Task: estimate the PBE0-D3(BJ)/SMD//B3LYP-D4 result for aqueous-phase Si–H bond breaking induced by OH⁻ in the Si(SiH₃)(SnH₃)(OH)–H cluster representing SiGeSn (3 added explicit waters, c(etchant) = 1 mol/L, along the associative path) (remark: this method missed its lab check).
Answer: Gibbs energy barrier at 25 °C (largest rise from the reactants or any minimum reached first) 60.9 kJ/mol and log10 of the Eyring rate per bond in s⁻¹ (25 °C, 1 mol/L of etchant) 2.1

Task: estimate the DLPNO-CCSD(T)/CBS//B3LYP-D4 plus ωB97M-V/SMD solvation result for the aqueous cleavage of the Si-Si bond of SiH2-SiH2 in the ring SiH2(SiH2)4 (a cluster model of amorphous silicon) by F⁻ (3 additional explicit waters, etchant concentration 1 mol/L, associative mechanism, alternative to the lowest-energy path located) (remark: this method missed its lab check; rough, as a constrained structure stands in for a saddle).
Answer: Gibbs energy barrier at 25 °C (largest rise from the reactants or any minimum reached first) 96.2 kJ/mol

Q: What does LC-ωPBE-D3(BJ)/SMD//B3LYP-D4 give for aqueous-phase scission of the germanium–silicon bond in Ge(SiH₃)F₂-SiH₃ (a molecular model for SiGe) by the HF₂⁻ ion (3 additional explicit waters, etchant concentration 1 mol/L, associative mechanism, alternative to the lowest-energy path located) (remark: this method missed its lab check; ωB97M-V's barriers for Ge and SiGe are far above those from measured etch rates)?
A: The Gibbs energy barrier at 25 °C (largest rise from the reactants or any minimum reached first) is 162.1 kJ/mol.

Q: What does ωB97M-V/SMD//B3LYP-D4 give for the aqueous-phase H₂O₂ oxidation of the Si(SiH₃)₂(OH)-SiH₃ cluster model of Si at its Si-Si bond (1 further explicit water, etchant at 1 mol/L, an alternative to the lowest path found, one-step oxidation) (remark: this method missed its lab check; probably too high, as this functional overestimates saddles with a long O-O bond)?
A: The Gibbs energy barrier at 25 °C (largest rise from the reactants or any minimum reached first) is 136.7 kJ/mol.

Q: What does LC-ωPBE-D3(BJ)/SMD//B3LYP-D4 give for the rupture of the Si–N linkage of Si(OH)₃-N(SiH₃)₂, a molecular model of silicon nitride, by HF together with H₃PO₄ in aqueous medium (3 more waters included explicitly, 1 mol dm⁻³ etchant with its components already associated, proceeds associatively) (remark: this method missed its lab check; ωB97M-V's Si-N barriers are far below those from measured etch rates)?
A: The Gibbs energy barrier at 25 °C (largest rise from the reactants or any minimum reached first) is 59.3 kJ/mol and the log10 of the Eyring rate per bond in s⁻¹ (25 °C, 1 mol/L of preassociated etchant) is 2.4.

Task: estimate the LC-ωPBE-D3(BJ)/SMD//B3LYP-D4 result for Ta₂O₅ etching in water (cluster TaO(OH)₂-OTaO(OH)₂, Ta-O bond broken by 2 HF) (route starting with metal binding of the new group, in 1 M pre-associated etchant with 3 extra explicit solvent waters) (remark: this method missed its lab check; the metal has fewer neighbors than in many solids, so may react far more easily than its film; the metal may hold too few waters; ωB97M-V's barriers on metals are below measured ones; forms with a further bridge, which can be much lower, were left out).
Answer: Gibbs energy barrier at 25 °C (largest rise from the reactants or any minimum reached first) 73.6 kJ/mol and log10 of the Eyring rate per bond in s⁻¹ (25 °C, 1 mol/L of preassociated etchant) -0.1

Q: What does LC-ωPBE-D3(BJ)/SMD//B3LYP-D4 give for the aqueous cleavage of the Ge-Si bond of Ge(OSiH3)3-SiH3 (a cluster model of SiGe under its native oxide) by HF (3 further explicit waters, etchant at 1 mol/L, direct path with no adduct) (remark: this method missed its lab check; ωB97M-V's barriers for Ge and SiGe are far above those from measured etch rates)?
A: The Gibbs energy barrier at 25 °C (largest rise from the reactants or any minimum reached first) is 199.6 kJ/mol and the log10 of the Eyring rate per bond in s⁻¹ (25 °C, 1 mol/L of etchant) is -22.2.

Q: What does LC-ωPBE-D3(BJ)/SMD//B3LYP-D4 give for the aqueous cleavage of the Si-Ge bond of SiH(GeH3)(OH)-GeH3 (a cluster model of SiGe) by water (3 further explicit waters, in pure water, direct path with no adduct) (remark: this method missed its lab check; ωB97M-V's barriers for Ge and SiGe are far above those from measured etch rates)?
A: The Gibbs energy barrier at 25 °C (largest rise from the reactants or any minimum reached first) is 98.1 kJ/mol and the log10 of the Eyring rate per bond in s⁻¹ (25 °C, in pure water) is -4.4.